Simulation summary

antifluorite Ca₂Sn / mBEEF / formation enthalpy -0.65 eV per atom
cubic Sr₄Ag [#221] / DFT-LDA (remark: doubtful) / N(E) within ~0.2 eV of E_F 0.810 states/eV per atom
monoclinic Mg₂Cd₂Hg₂Te₅S [#5] / DFT (PBEsol) / bulk modulus 42 GPa
Ag2CdGeTe3Se [Cm] / MS0 / average volume per atom 30.1 A^3/atom